| compound | symmetry | system | functional | surface energy σ [J/m^2] |
|---|---|---|---|---|
| cubic K₂PtBr₆ (111) surface | - | 18.3 Å slab | r²SCAN | 0.08 |
| Co2NiSi6 | P-3m1 | (11-20) surface, 7.5 Å film | PET-OMat-S (machine-learned potential) | 1.53 |